Calculated properties

compound	case	method	remark	lowest principal elastic dipole moment at charge +1 and E_F = E_v (positive sign: defect expands the lattice) [eV]	median eigenvalue of P_ij for q = +1 and E_F = E_v (positive = lattice expansion) [eV]	highest principal component of the elastic dipole tensor, P_max (charge state +1, Fermi level at the valence band maximum, positive for expansion of the host) [eV]
monoclinic hafnia	nitrogen at the oxygen position paired with carbon at the oxygen position (NO–CO), lowest formation energy configuration for each q	HSE06	not checked against measurements	-5.1	2.1	4.4